DFT results

Formula  Space group  System  Theory  Result
rhombohedral Al4NP2As  R3m  -  mBJ  mean electron mass 0.25 electron masses
KLiGeF6  P312  -  PBEsol  shear modulus (Hill average) 14.68 GPa; Young's modulus (Hill average) 37.74 GPa; elastic constant C11 55.08 GPa; elastic constant C12 22.03 GPa; elastic constant C13 17.70 GPa
monoclinic C2F6S  P2_1/m  at p = 4 GPa  r2SCAN+D3(BJ)  lattice constant a 5.208 Å; lattice constant b 6.739 Å; lattice constant c 5.889 Å; density 2.801 g/cm³; mean distance to the nearest neighbour 1.436 Å; shortest distance from F to its first shell of neighbours 1.345 Å
tetragonal rutile SnO2  -  +2.4% biaxial strain parallel to (110)  PET-OMat-S (machine-learned potential)  energy relative to the unstrained cell 19.37 meV/atom; mean in-plane stress, positive in tension 9.714 GPa
tetragonal Ag2HgSnS4  I-42m  ε_[001] = +0.5%, uniaxial  vdW-DF2  volume 27.9 Å³ per atom
Y3As2Bi  P-3m1  +0.8% biaxial strain in the (0001) plane  PET-OMat-S (machine-learned potential)  volume 27.1 Å³ per atom
monoclinic Cs2KCo3Se6  C2/m  +1.2% biaxial strain parallel to (100)  MACE-MPA-0 (machine-learned potential)  volume 23.3 Å³ per atom
tetragonal V3Mo2  I4/mmm  -  PET-OMAD-S (machine-learned potential)  volume 13.8 Å³ per atom